Computed values

Within transition-state theory on r2SCAN+rVV10, the reaction AlHMe2 → AlHMe* + Me* (AlHMe2 = hydridodimethylaluminium) on clean ruthenium (0001) surface (1.01 nm² cell, gas at 10 Pa) (remark: this method missed its lab check on sticking probabilities; an upper limit; no saddle was found) is found to have a log10 of the reactive sticking probability at 250 °C of 0.0. Within transition-state theory on r2SCAN+rVV10, the reaction [C4H9S]* + RuCpEt(CO)2 → [C4H9S]Ru(C5H5)Et(CO)* + CO (RuCpEt(CO)2 = dicarbonyl(cyclopentadienyl)(ethyl)ruthenium) at a full inhibitor layer of butanethiol (bound by BuSH → C4H9S* + ½ H2; 5.6 per nm²) on clean TiN(100) surface (1.78 nm² cell, gas at 10 Pa) (remark: not checked against measurements; from a constrained structure, not a true saddle; its electronic state is in doubt; the reference layer relaxed to a lower form; with estimated vibrations) is found to have an activation energy for reaction out of the adsorbed state from the Arrhenius equation at 250 °C of 5.20 eV, a log10 of the prefactor of the reaction from the adsorbed state in s⁻¹ at 250 °C of 12.0 and a log10 of the forward rate constant from the adsorbed state (s⁻¹) at 250 °C of -38.1.